According to DFT-PBEsol, substitutional phosphorus on the oxygen site in cubic Ag2O (1-in-8 replacement) has a substitution energy of 1.47 eV.